First-principles data

The (100) face of Sc3AsTe in P21/m (12.8 Å film) was studied in DFT-r2SCAN, where its work function equals 2.67 eV.

Within DFT-PBEsol, the (11-20) face of Sc2SbTe in P63/mmc (4.1 Å film) is found to have a work function of 4.32 eV.

The (010) face of ordered BaSn0.5Ge0.5 in Amm2 (7.7 Å film) was studied in DFT (LDA), where its work function equals 2.23 eV.

The (100) surface of MnGaGe in I4/mmm (7.8 Å film) was studied in DFT-HSE06, where its work function equals 4.30 eV.

The (110) surface of Ta2Co2AlSb in I-42d (10.2 Å film) was studied in DFT-PBEsol, where its work function equals 4.39 eV.

The (110) face of Ga2PdMn in P4/mmm (3.9 Å film) was studied in HSE12s (remark: doubtful), where its work function equals 4.46 eV.

Within HISS, the (10-10) face of VHf6As2 in P-62m (12.7 Å film) is found to have a work function of 3.63 eV.

Within DFT-PBEsol, the (10-10) face of Ga2ZnY3 in P-3m1 (8.6 Å film) is found to have a work function of 3.44 eV.

The (010) face of NiCu2O3 in Pmmn (14.0 Å film) was studied in DFT-PBEsol (remark: not the ground state), where its work function equals 4.82 eV.

Within DFT-r2SCAN, the (001) face of Zn2AuLa in Cmcm (13.5 Å film) is found to have a work function of 3.93 eV.

Within DFT-PBEsol, the (10-10) face of Bi2In6Co in P-62m (20.7 Å film) is found to have a work function of 4.22 eV.

The (10-10) face of InCuCa in P-62m (6.4 Å film) was studied in DFT (LDA), where its work function equals 2.97 eV.

The (100) face of Cu2NiTi in P4/nmm (9.2 Å film) was studied in DFT-r2SCAN, where its work function equals 4.07 eV.

The (010) face of TiMn2Se4 in Cm (8.7 Å film) was studied in DFT-HSE06, where its work function equals 5.41 eV.

Within DFT (LDA), the (001) face of SnInSe3 in P-1 (21.6 Å film) is found to have a work function of 5.41 eV.

Within GAM, the (11-20) face of ordered Zr0.5Ti0.5B2 in P6/mmm (4.6 Å film) is found to have a work function of 4.02 eV.